{"formula": "an isolated pair of neutral Kr and Bi atoms", "case": "lowest electronic state found, spin-unrestricted", "xc": "scalar-relativistic Hartree-Fock", "remark": "unlike r2SCAN's", "net unpaired electron count at an internuclear distance of 0.4 Å": 3, "net unpaired electron count at an internuclear distance of 0.6 Å": 3}
{"formula": "clean Pt(111) surface", "case": "one impact of a neutral 14.3 eV Xe atom, incident at 45° from the normal, on a line that passes 1.71 Å from Pt at the top and 0.47 Å from Pt at the top, slab at 0 K, depths below the host's highest atom, negative above it", "xc": "r2SCAN molecular dynamics", "remark": "one trajectory, not a mean", "distance from the projectile to the nearest atom at 1.3 fs [Å]": 4.44, "distance from the projectile to the nearest atom at 16.5 fs [Å]": 3.99, "distance from the projectile to the nearest atom at 30.6 fs [Å]": 3.65, "distance from the projectile to the nearest atom at 44.8 fs [Å]": 3.15, "distance from the projectile to the nearest atom at 59 fs [Å]": 2.64, "distance from the projectile to the nearest atom at 73.7 fs [Å]": 2.22}
{"formula": "Si(100)-(2×1) passivated with one Br per dimer atom (two per dimer)", "case": "etch step (*Si)2(*SiBr)SiBr + H(g) → Si-H-Si, with the radical bridging the two atoms whose bond has parted (H• breaking the Si-Si back bond), 1.18 nm² cell", "xc": "r2SCAN+rVV10", "remark": "the saddle covers only a later part of the step", "interatomic Si-H distance in the activated complex (bond made by the reaction) [Å]": 1.52, "r‡(Si-Si), bond cleaved in the reaction [Å]": 2.71, "lower bound on the imaginary-mode wavenumber of the transition state [cm-1]": 156}
{"formula": "single C-for-Ti substitution 1.8 Å under the terminating Si plane of C54 TiSi2(111)", "case": "axes a < b < c, C relaxes off the site", "xc": "RPBE on rescaled rev-vdW-DF2 geometries", "remark": "the same calculation in rev-vdW-DF2 missed its lab check on pure metals; the clean surface is partly reconstructed", "formation energy of substitutional C at the Ti site with respect to CH4(g) − 2 H2(g) and Ti(s) [eV]": 5.28}
{"formula": "amorphous HfO2 with 6.7 OH per nm²", "case": "reaction O-H* + HfCp2Me2 → O-Hf(C5H5)2Me* + CH4 (HfCp2Me2 = bis(cyclopentadienyl)dimethylhafnium) at a full inhibitor layer of (dimethylamino)trimethylsilane (bound by SiMe3(NMe2) + H* → SiC3H9* + C2H7N; 2.5 per nm²), 1.19 nm² cell, gas at 10 Pa", "xc": "transition-state theory on ωB97M-V//r2SCAN+rVV10", "remark": "not checked against measurements; one patch of a glass that a learned potential made; with estimated vibrations", "log10 of the site-normalised net rate (s⁻¹) at 150 °C, parallel reactions not considered": -19.3, "log10 of the site-normalised net rate (s⁻¹) at 250 °C, parallel reactions not considered": -16.2, "log10 of the site-normalised net rate (s⁻¹) at 350 °C, parallel reactions not considered": -14.0}
{"formula": "amorphous In2O3 with one O atom replaced by N", "case": "at an O site originally bonded to In at 2.10 Å, In at 2.18 Å, In at 2.21 Å, In at 2.22 Å", "xc": "HISS", "remark": "a learned potential made the glass; not checked against measurements, and a related check on crystals missed; one site in one model", "ΔE for filling V_O with ½N2 (q = +2 → -1, EF = E_CBM, negative if favorable) [eV]": 1.19}
{"formula": "α-cristobalite SiO2(101) with 4.9 Si-H per nm²", "case": "etch step (*O)3SiH + HF(g) → (*O)3SiF + H2(g) (HF replacing H), 1.63 nm² cell", "xc": "r2SCAN+rVV10", "Si-F distance at the transition state (a bond that the reaction forms) [Å]": 1.98, "H-H distance at the transition state (a bond that the reaction forms) [Å]": 0.96, "scissile F–H bond length in the transition structure [Å]": 1.20, "scissile Si–H bond length in the transition structure [Å]": 1.67, "lower bound for the imaginary wavenumber at the transition state [cm-1]": 875}
{"formula": "clean W(110) surface", "case": "H2O adsorbed on a full inhibitor layer of acetic acid (bound by AcOH → C2H3O2* + ½ H2; 7.4 per nm²), 1.48 nm² cell", "xc": "RPBE//r2SCAN+rVV10", "remark": "r2SCAN+rVV10 missed its lab check on layers' densities and losses", "molecular adsorption energy, E(surface + molecule) − E(surface) − E(molecule) [eV]": 0.53}
{"formula": "H2S/zb-ZnS(110) (one molecule per top-layer Zn, 1/3 dissociated into SH and H)", "case": "band of the S-H stretch of SH bonded to three Zn (2 modes per cell), 1.2 nm² cell", "xc": "r2SCAN+rVV10", "lower end of the band's harmonic frequency range [cm-1]": 2553, "ω_harm (highest mode of the band) [cm-1]": 2586, "harmonic wavenumber ν̃ probed by a surface-normal electric field [cm-1]": 2573, "harmonic vibrational wavenumber for polarisation in the surface plane [cm-1]": 2566}
{"formula": "amorphous In-Ga-Zn oxide (In:Ga:Zn = 2:1:2)", "case": "O atom (bonded to 1 In and 3 Zn; 3.32 Å from the defect) at an O vacancy (charge 0; the missing O was bonded to 1 In and 2 Ga; nearest metals Ga at 1.6 Å, Ga at 1.6 Å, In at 2.7 Å, Ga at 3.2 Å and Zn at 3.3 Å)", "xc": "HSE06 on r2SCAN geometries", "remark": "such values missed their lab check; a learned potential made the glass", "¹⁷O NMR quadrupolar coupling parameter C_Q [MHz]": -3.85}
{"formula": "amorphous In-Ga-Zn-O (In:Ga:Zn = 1:3:2)", "case": "O atom (bonded to 3 Ga at 1.86 to 1.93 Å), defect-free, quenched sample 5", "xc": "r2SCAN with semicore states", "remark": "such values missed their lab check; a learned potential made the glass", "¹⁷O NMR quadrupolar coupling parameter C_Q [MHz]": 5.75}
{"formula": "amorphous Ta2O5 with 4.7 OH/nm²", "case": "reaction Ru(tmm)(CO)3 → Ru(tmm)(CO)2* + CO (Ru(tmm)(CO)3 = tricarbonyl(trimethylenemethane)ruthenium) at a full inhibitor layer of aniline (bound by aniline + OH* → C6H6N* + H2O; 3.9 per nm²), less one molecule per cell,, 1.27 nm² cell", "xc": "r2SCAN+rVV10", "remark": "one patch of a glass that a learned potential made; the slab has a lower form", "TS bond length of the reacting Ru–O pair [Å]": 2.70, "TS bond length of the reacting Ru–C pair [Å]": 2.75}
{"formula": "fluorinated bixbyite Y2O3(111) with 3.1 F/nm²", "case": "1.94 nm² cell", "xc": "r2SCAN+rVV10", "Ev of the slab relative to E_vac [eV]": -6.06, "LUMO level of the slab relative to vacuum [eV]": -1.80}
{"formula": "distorted cubic TaN(100) without adsorbates", "case": "surface Ta atom (bonded to 5 N, and to C of the adsorbate; 0.6 Å below the adsorbate-free surface's top heavy atom; one of 2 alike) beside intact adsorbed acetylacetone (enol), coverage 0.65 per nm²", "xc": "r2SCAN ΔSCF on r2SCAN+rVV10 geometries", "remark": "its lab check passed, but had no case like this; the thin slab distorts; the surface is metastable, as it has a lower form; the slab is probably too thin, so it may be 0.4 eV off; its calibration, in a metal, may not carry over; at best metastable, as a reacted form is lower", "binding energy Eb of the tantalum 4f7/2 level with respect to the Fermi energy after calibration to one experimental line [eV]": 23.82}
{"formula": "nickel monoaluminide (NiAl)", "sg": "Pm-3m", "case": "freestanding NW (wire axis ∥ [100], D = 1.71 nm), 56 atoms per repeat, as Al28Ni28", "xc": "r²SCAN", "remark": "not checked against measurements", "energy per atom relative to the bulk crystal at 0 K [eV/atom]": 0.388, "energy relative to bulk, normalised to the nominal surface area (T = 0 K) [J/m2]": 2.27}
{"formula": "bare Mo(110)", "case": "reaction MoO2(acac)2 → C10H13MoO6* + H* (by C-H scission; MoO2(acac)2 = bis(acetylacetonato)dioxomolybdenum), 1.54 nm² cell", "xc": "RPBE//r2SCAN+rVV10", "remark": "not checked against measurements; other bonds change too", "energy change from isolated reactants to adsorbed products, surface annealed [eV]": -3.37}
{"formula": "a parallel bilayer of MoS2 in AbA BcB stacking", "case": "under a vertical pressure of 4 GPa, sites lettered from the bottom, anions in capitals", "xc": "optB86b-vdW", "remark": "not checked against measurements; sensitive to the choice of valence shells", "vdW gap d_vdW (atomic plane to atomic plane) [Å]": 2.708}
{"formula": "perovskite-type SrTiO3 in which barium replaces 3 of the strontium atoms in 4 formula units", "case": "lowest arrangement found, (001) film at 0% biaxial strain, space group Pm", "xc": "r2SCAN+rVV10", "remark": "not checked against measurements; for one orientation of the dopants", "O-projected weight of the valence band edge": 0.99, "CBM Ti fraction": 0.90, "CBM O fraction": 0.08}
{"formula": "clean Cu(111) surface", "case": "diethyl disulfide adsorbed, 0.88 nm² cell, gas at 10 Pa", "xc": "transition-state theory on r2SCAN+rVV10", "remark": "crowded by its periodic images", "lg θeq for molecular adsorption at 250 °C, with no reactions considered": -0.2}
{"formula": "SiCO glass without hydrogen (carbon content 9 at.%, represented by Si42C10O64)", "case": "one Xe atom, at one cell's bottleneck, in a ring of 9 Si and 9 O atoms, centred 2.46 Å from the nearest atom of the undisturbed glass, closest contact Xe to O 2.73 Å", "xc": "r2SCAN on r2SCAN+rVV10 geometries", "remark": "not checked against measurements; the glass is a bond-switching model", "ETS − E_gas for permeation (TS: highest point of the easiest path through the glass, gas: free-gas reference state) [eV]": 1.89, "diffusion energy barrier ΔE_diff (top of the easiest pathway through the glass, with the lowest-energy site as zero) [eV]": 1.94}
{"formula": "CuAu-I ordered InGaAs2", "sg": "P-4m2", "case": "Pt on Ga's site, net spin 0 μB at charge +1 and 1 μB at charge 0", "xc": "HISS", "remark": "the spin is unsure; such values missed their lab check", "structural relaxation energy of the q = +1 state from the atomic positions of the q = 0 state [eV]": 0.09, "dimensionless Huang–Rhys coupling constant S for the defect relaxing in charge state +1 from its charge 0 geometry": 6.1, "1D effective phonon energy ħΩ, charge +1, +1/0 CCD [meV]": 13, "structural relaxation energy of the q = 0 state from the atomic positions of the q = +1 state [eV]": 0.10, "dimensionless Huang–Rhys coupling constant S for the defect relaxing in charge state 0 from its charge +1 geometry": 6.5, "1D effective phonon energy ħΩ, charge 0, +1/0 CCD [meV]": 14}
{"formula": "aqueous [Zr(C3H3O4)(OH)(H2O)5]²⁺", "case": "dodecahedral, singlet, ligand bound by 2 carboxyl O, protonated at carboxyl O; ligand, in any protonation state: malonate", "xc": "ωB97M-V/SMD//B3LYP-D4 with no outer waters", "HOMO energy [eV]": -10.728, "E_LUMO (possibly a diffuse state) [eV]": 0.362, "continuum solvation energy [kJ mol⁻¹]": -994.0, "dipole moment about the center of mass [D]": 22.81}
{"formula": "gas-phase silyl group transfer between Nb(CH3O)5 and Si2H6 producing Nb(CH3O)4(SiH3) and SiH3OCH3", "xc": "ωB97M-V//ωB97X-D3(BJ)", "ratio of the Eckart tunneling-corrected to the uncorrected rate constant for the highest TS at 100 °C": 1, "ratio of the Eckart tunneling-corrected to the uncorrected rate constant for the highest TS at 200 °C": 1, "ratio of the Eckart tunneling-corrected to the uncorrected rate constant for the highest TS at 300 °C": 1, "ratio of the Eckart tunneling-corrected to the uncorrected rate constant for the highest TS at 400 °C": 1}
{"formula": "a-InZnO (In:Zn = 1:1)", "case": "O atom (bonded to 4 In; 3.38 Å from the defect) at interstitial H (charge +1; as a hydroxyl; nearest metals In at 2.6 Å, Zn at 2.6 Å, In at 2.7 Å, In at 2.9 Å and In at 3.0 Å)", "xc": "r²SCAN", "remark": "not checked against measurements; a learned potential made the glass; includes a lasting rearrangement of the glass; without the cell's charged background, about 0.2 eV higher per unit of positive charge; with the core hole its sign may differ", "O 1s binding energy shift without final-state effects, relative to the O average in the defect-free film [eV]": 0.43, "defect-induced initial-state shift in the O 1s binding energy of the same atom [eV]": -0.11}